With r2SCAN+rVV10, we obtain for a WSSe homobilayer stacked AbA AbA, atomic sequence Se-W-S-S-W-Se from the bottom (compressed along the stacking direction at 4 GPa, stacking written bottom first, anions in caps) (remark: not checked against measurements) a generalized stacking fault energy (enthalpy) relative to AbA BcB of 201.57 meV per unit cell and an interlayer spacing d (between the facing atomic planes) of 3.321 Å.
Calculations on the gas-phase proton-transfer reaction Hf(CH3O)3(OH) + H2O → Hf(CH3O)2(OH)2 + CH3OH with transition-state theory with Eckart tunneling on r2SCAN-D4//ωB97X-D3(BJ) (remark: the same calculation in ωB97M-V missed its lab check on rates; overstated, as the saddle lies below the reactants) yield a log10 k at 100 °C (high-pressure limit, k in cm³ molecule⁻¹ s⁻¹) of -11.1, a log10 k at 200 °C (high-pressure limit, k in cm³ molecule⁻¹ s⁻¹) of -11.6, a log10 k at 300 °C (high-pressure limit, k in cm³ molecule⁻¹ s⁻¹) of -11.9 and a log10 k at 400 °C (high-pressure limit, k in cm³ molecule⁻¹ s⁻¹) of -12.1.